Q: What does harmonic transition-state theory on r²SCAN+rVV10//rev-vdW-DF2 give for the reaction Ru(CH3C(CH)CHC(CH2)CH3)(EtCp)* → Ru(EtCp)* + CH3C(CH)CHC(CH2)CH3* on Ru(10-15) (remark: the same calculation in rev-vdW-DF2 missed its lab check on barriers; no saddle, as the path falls straight to the products)?
A: The log10 of the forward rate constant in s⁻¹ at 200 °C is 2.0, the log10 of the forward rate constant in s⁻¹ at 300 °C is 3.9, the log10 of the forward rate constant in s⁻¹ at 400 °C is 5.2 and the common logarithm of the rate constant of the back reaction in s⁻¹ per site, at 300 °C and unit coverages is -3.7.